| compound | system | method | remark | Bader charge of the attacked La [e] | Bader charge of the leaving O [e] | Bader charge of the molecule's attacking H [e] | Bader charge of the transferred H [e] |
|---|---|---|---|---|---|---|---|
| La2Si2O7 with an amorphous structure | reaction La-O + H2 → La-H + H-O of one molecule with one La-O bond, at one 2.36 Å bond picked for a low transition state and for a low product, with the attacked La bonded to 7 O, and the leaving O to 3 La at angles of 109° and 110° to the bond, in the product | r2SCAN+rVV10 | a learned potential made the glass; other bonds change too; the attacked bond doesn't fully break | 2.19 | -1.35 | -0.65 | 0.60 |